Calculated properties

| Crystal | System | Method | Remark | E_ad (negative = bound) [eV] | Change in adsorption energy relative to the clean surface (positive = weaker binding) [eV] |
|---|---|---|---|---|---|
| adsorbed HF on tetragonal MoSi2(112) (Si termination, 16.9 F/nm² preadsorbed) | 1.24 nm² surface supercell | optB88-vdW//rev-vdW-DF2 | the same calculation in rev-vdW-DF2 missed its lab check on clean surfaces; the surface itself rearranges; the layer has a lower arrangement that the search missed; may include a further rebuilding of the surface | -0.29 | -0.01 |